DFT results

compound, space group, system, method, remark, result
EuGaAl₃, I4̄m2, "+2% biaxial strain in the (001) plane, other dimensions held", LAK, doubtful, density of states within about 0.2 eV of the Fermi level 0.285 states/eV per atom; spin polarisation near the Fermi level 29.82 %
Ta₃SbO₁₀, Pmm2, -, r²SCAN, doubtful: it includes the strain energy of another functional's geometry, energy of formation -2.60 eV per atom
Ag₃YBr₆, Fm3̄m, -, MACE-MPA-0 (machine-learned potential), -, lowest optical phonon at the zone centre (negative if imaginary) -74.23 cm⁻¹
PbSb₂Te₄, R3̄m, +3% biaxial strain in the (0001) plane, r²SCAN+rVV10, -, volume 34.1 Å³ per atom
Cr2GeO4F2, Pnma, on the lattice of V2GeO4F2, vdW-DF-C09, -, largest spin moment on one atom 2.763 μB
NiAs-type barium oxide, P6₃/mmc, -1.6% uniaxial strain along [1-100], SevenNet-l3i5+D3(BJ) (machine-learned potential), -, volume 20.9 Å³ per atom
LaYLu₂O₆, R32, -, GGA-PBE, -, density 7.756 g/cm³; mean distance to the nearest neighbour 2.197 Å; lattice constant a 5.891 Å; lattice constant c 14.40 Å; mean distance from the Lu site to its 6 nearest neighbours 2.196 Å
Pd2Ni2SiGe3, Pm, +1.2% biaxial strain in the (001) plane, GGA-PBEsol, -, theoretical band gap 0.00 eV
AgCuSn₂, Pnnm, -, TPSS, doubtful: it includes the strain energy of another functional's geometry, energy of formation 0.04 eV per atom
Hf₂TiO₆, Immm, -, r²SCAN0, -, theoretical band gap 4.30 eV
Nb₂WVO₈, Pmmm, -, PET-OMat-S (machine-learned potential), doubtful: it relaxed to a cell whose proportions differ from the given one's by over 8%; without LO-TO splitting, top optical phonon 688 cm⁻¹
WPt₃Si₄, Pm, -, r²SCAN, -, density of states within about 0.2 eV of the Fermi level 0.399 states/eV per atom
VNbCN, P4/mmm, +1.2% biaxial strain in the (001) plane, GGA-PBEsol, -, volume 10.0 Å³ per atom
HgZn₃SeSTe₂, Cm, -, GGA-PBEsol, -, energy of formation -0.42 eV per atom
CoFe₂O₄ (cobalt ferrite), Fd3̄m, -, PBE+U, -, largest spin moment on one atom 4.330 μB
CsCl-type cobalt monosilicide, -, -, GGA-PBEsol, -, volume 10.5 Å³ per atom
HfMoO5, I4mm, on the lattice of WMoO5, LDA, -, theoretical smallest direct gap 1.023 eV
CuZnS₂, Pmc2₁, -1.5% uniaxial strain along [100], GGA-PBE, -, lattice constant a 3.671 Å; lattice constant b 6.557 Å; lattice constant c 6.282 Å; density 4.239 g/cm³; mean distance to the nearest neighbour 2.287 Å; shortest distance from S to its first shell of neighbours 2.272 Å
CeB3C3, R3m, -3% biaxial strain in the (0001) plane, r²SCAN, "doubtful: the cells may be in different spin or electronic states, so their differences needn't come from the stated change", density of states within about 0.2 eV of the Fermi level 0.413 states/eV per atom
CaAgCoAs2, I-4m2, -2.25% biaxial strain in the (110) plane, GGA-PBEsol, not the ground state, lattice constant a 4.163 Å; lattice constant c 10.34 Å; density 6.620 g/cm³; mean distance to the nearest neighbour 2.601 Å; shortest distance from As to its first shell of neighbours 2.470 Å; longest distance from As to its first shell of neighbours 2.512 Å
hexagonal diamond (carbon), -, -, GGA-PBE, -, lowest optical phonon at the zone centre (negative if imaginary) 526.9 cm⁻¹
Mo₂SSeTe₂, P3m1, +2% biaxial strain in the (0001) plane, rev-vdW-DF2, -, "energy relative to the unstrained cell 10.30 meV/atom; mean in-plane stress, positive in tension 3.502 GPa"
LaGaIn₂O₆, R3, -, GGA-PBE, -, volume 13.1 Å³ per atom
CdZnSeTe, R3m, "+1.6% biaxial strain in the (0001) plane, other dimensions held", GGA-PBE, -, lowest optical phonon at the zone centre (negative if imaginary) 40.50 cm⁻¹
Hf₃Ti₃C₄, P3m1, at 8 GPa, WC, -, volume 13.0 Å³ per atom
ZrCo6Ge3Si3, P-6m2, -0.8% uniaxial strain along [1-100], MACE-MPA-0 (machine-learned potential), -, "energy relative to the unstrained cell 0.637 meV/atom; uniaxial stress, positive in tension -1.999 GPa"
D023 zirconium trialuminide, -, "+2% biaxial strain in the (001) plane, other dimensions held", SevenNet-l3i5 (machine-learned potential), -, "energy relative to the unstrained cell 9.681 meV/atom; mean in-plane stress, positive in tension 4.222 GPa"
Ta₃NbC₂, P2/m, -, WC, -, density of states within about 0.4 eV of the Fermi level 0.329 states/eV per atom
SnZrS₂Se₂, P3m1, -, HSE06@PBE, -, theoretical smallest direct gap 2.133 eV
WMoS3Se, P3m1, -4.5% biaxial strain in the (0001) plane, GFN1-xTB (tight binding), doubtful: it relaxed to a cell whose proportions differ from the given one's by over 8%, theoretical band gap 0.94 eV
SbAsV₂O₈, P1, -, GGA-PBEsol, -, energy of formation -1.91 eV per atom
ZrTi3N4, I4/mmm, -, GGA-PBEsol, -, density of states within about 0.4 eV of the Fermi level 0.422 states/eV per atom; energy relative to the P4/mmm order 5.729 meV/atom